DFT results

With hybrid DFT (HSE06), we obtain for interstitial B in 3C-SiC (F-43m) (charge +1) (remark: from a small supercell, whose images affect the defect strongly) a distance between B and its 3 nearest C neighbours of 1.69 angstrom, a B–C stretching force constant for the 3 nearest C neighbors of 6.8 eV/Å², a distance between B and its 3 nearest Si neighbours of 1.98 angstrom and a B–Si stretching force constant for the 3 nearest Si neighbors of 10.4 eV/Å². Calculations on a B_{i} center in cubic diamond (C) (charge state q = 0, spin S = 1/2) with hybrid DFT (HSE06) (remark: from a small supercell, whose images affect the defect strongly) yield a d_NN(B–C) of 1.57 angstrom, a B–C stretching force constant for the nearest C atom of 17.5 eV/Å², a 2nd shortest B-C interatomic distance around B of 1.57 angstrom, a k_stretch(B–C) for the 2nd closest C atom to B of 18.8 eV/Å², a 3rd shortest B–C interatomic distance of 1.57 angstrom and a B–C bond-stretching force constant k (3rd closest C atom) of 16.2 eV/Å².